crystal & space group & functional & result \\
\hline
CsK2MnCl5 & I4/mcm & r²SCAN+U+rVV10 & quadrupole coupling size (K) 2.15 MHz; highest NQR line (K) 1.08 MHz; field gradient Vzz (Mn) -2.57 ×10²¹ V/m²; field gradient's asymmetry (Mn) 0.00; quadrupole coupling size (Mn) 20.5 MHz; highest NQR line (Mn) 6.15 MHz \\
Sc$_{2}$ZrInN & P4/mmm & r2SCAN meta-GGA & quadrupole coupling size (Zr) 74.3 MHz; highest NQR line (Zr) 22.3 MHz; field gradient Vzz (In) 1.32 ×10²¹ V/m²; field gradient's asymmetry (In) 0.00; quadrupole coupling size (In) 24.6 MHz; highest NQR line (In) 4.10 MHz \\
ScZrTi & P-6m2 & r2SCAN meta-GGA & quadrupole coupling size (Zr) 24.2 MHz; highest NQR line (Zr) 7.26 MHz; field gradient Vzz (Ti) -2.79 ×10²¹ V/m²; field gradient's asymmetry (Ti) 0.00; quadrupole coupling size (Ti) 16.6 MHz; highest NQR line (Ti) 3.57 MHz \\
BiMgRh2O6 & R3 & r2SCAN meta-GGA & quadrupole coupling size (Mg) 4.39 MHz; highest NQR line (Mg) 1.32 MHz \\
SrIr$_{3}$Ge$_{2}$ & P6/mmm & r2SCAN meta-GGA & quadrupole coupling size (Ge) 34.9 MHz; highest NQR line (Ge) 5.82 MHz \\
Ba2ZnBiSb & P21/m & r²SCAN+rVV10 & quadrupole coupling size (Bi) 295 MHz; highest NQR line (Bi) 45.3 MHz; field gradient Vzz (Sb) 22.4 ×10²¹ V/m²; field gradient's asymmetry (Sb) 0.42; quadrupole coupling size (Sb) 295 MHz; highest NQR line (Sb) 85.6 MHz \\
C14H10Cl2N2 & P21/c & r²SCAN+rVV10 & quadrupole coupling size (Cl) 68.5 MHz; highest NQR line (Cl) 34.4 MHz \\
Ca$_{3}$CuAl$_{3}$Sn$_{2}$ & P-62m & r2SCAN meta-GGA & quadrupole coupling size (Cu) 5.38 MHz; highest NQR line (Cu) 2.69 MHz; field gradient Vzz (Al) -0.98 ×10²¹ V/m²; field gradient's asymmetry (Al) 0.24; quadrupole coupling size (Al) 3.49 MHz; highest NQR line (Al) 1.03 MHz \\
Mg$_{30}$NiAlO$_{32}$ & P4/mmm & r²SCAN+U & quadrupole coupling size (Al) 1.95 MHz; highest NQR line (Al) 0.585 MHz \\
NH$_{4}$ZrF$_{5}$·H$_{2}$O & P2$_{1}$/c & r²SCAN+rVV10 & quadrupole coupling size (Zr) 36.1 MHz; highest NQR line (Zr) 10.5 MHz; field gradient Vzz (O) -12.4 ×10²¹ V/m²; field gradient's asymmetry (O) 0.68; quadrupole coupling size (O) 7.65 MHz; highest NQR line (O) 2.14 MHz \\
CsK2InO3 & C2/m & r2SCAN meta-GGA & quadrupole coupling size (In) 286 MHz; highest NQR line (In) 47.6 MHz \\
BaLa$_{2}$F$_{8}$ & C2/m & r2SCAN meta-GGA & quadrupole coupling size (La) 30.0 MHz; highest NQR line (La) 6.32 MHz \\
Ti$_{2}$MnFePt$_{2}$Ga$_{2}$ & P-4m2 & r2SCAN meta-GGA & quadrupole coupling size (Ga) 5.10 MHz; highest NQR line (Ga) 2.57 MHz \\
Mg4HfNb3N8 & R-3m & r2SCAN meta-GGA & quadrupole coupling size (Nb) 22.2 MHz; highest NQR line (Nb) 3.60 MHz \\
Gd$_{5}$As$_{2}$O$_{10}$I & C2/m & r2SCAN meta-GGA & quadrupole coupling size (I) 255 MHz; highest NQR line (I) 76.3 MHz \\
HfTiPd & I4mm & r2SCAN meta-GGA & quadrupole coupling size (Ti) 10.8 MHz; highest NQR line (Ti) 2.30 MHz; field gradient Vzz (Pd) -6.62 ×10²¹ V/m²; field gradient's asymmetry (Pd) 0.00; quadrupole coupling size (Pd) 106 MHz; highest NQR line (Pd) 31.7 MHz \\
Sr$_{2}$AlGe & Amm2 & r2SCAN meta-GGA & quadrupole coupling size (Ge) 10.2 MHz; highest NQR line (Ge) 1.59 MHz \\
SrCa$_{2}$Zn$_{6}$ & P6/mmm & r2SCAN meta-GGA & quadrupole coupling size (Ca) 0.775 MHz; highest NQR line (Ca) 0.166 MHz; field gradient Vzz (Zn) 7.35 ×10²¹ V/m²; field gradient's asymmetry (Zn) 0.05; quadrupole coupling size (Zn) 21.7 MHz; highest NQR line (Zn) 6.50 MHz \\
K$_{2}$MnGeSe$_{4}$ & I-42m & r²SCAN+rVV10 & quadrupole coupling size (Mn) 23.3 MHz; highest NQR line (Mn) 6.98 MHz; field gradient Vzz (Ge) -0.91 ×10²¹ V/m²; field gradient's asymmetry (Ge) 0.00; quadrupole coupling size (Ge) 4.32 MHz; highest NQR line (Ge) 0.720 MHz \\
Zr$_{2}$Fe$_{3}$Ga$_{4}$ & Fmmm & r2SCAN meta-GGA & quadrupole coupling size (Ga) 28.9 MHz; highest NQR line (Ga) 15.4 MHz \\
NaCr(CO$_{3}$)(SO$_{4}$) & P2$_{1}$ & r²SCAN+U & quadrupole coupling size (S) 1.57 MHz; highest NQR line (S) 0.786 MHz \\
LaCu$_{2}$Al$_{5}$ & Immm & r2SCAN meta-GGA & quadrupole coupling size (Cu) 5.02 MHz; highest NQR line (Cu) 2.70 MHz \\
ZrNiAl$_{2}$ & Cmcm & r2SCAN meta-GGA & quadrupole coupling size (Ni) 15.8 MHz; highest NQR line (Ni) 8.02 MHz; field gradient Vzz (Al) 1.51 ×10²¹ V/m²; field gradient's asymmetry (Al) 0.02; quadrupole coupling size (Al) 5.37 MHz; highest NQR line (Al) 1.61 MHz \\
Ba$_{6}$As$_{3}$Br$_{2}$Cl & P-3m1 & r²SCAN+rVV10 & quadrupole coupling size (Cl) 3.63 MHz; highest NQR line (Cl) 1.82 MHz \\